Computed values

CaGa2GeO6 (space group C2/c) / DFT-r2SCAN (remark: has imaginary modes; without LO-TO splitting) / highest phonon wavenumber at q = 0 (without LO–TO splitting) 832 1/cm
BaY2Se4 (space group Pnma) / r²SCAN+rVV10 (remark: without LO-TO splitting) / highest phonon wavenumber at q = 0 (without LO–TO splitting) 230 1/cm
cubic uranium antimonide (USb) (space group Pm-3m) / r²SCAN+rVV10 (remark: without LO-TO splitting) / highest phonon wavenumber at q = 0 (without LO–TO splitting) 114 1/cm
monoclinic CaSbF5 (space group P21/c) / DFT-r2SCAN (remark: without LO-TO splitting) / highest phonon wavenumber at q = 0 (without LO–TO splitting) 535 1/cm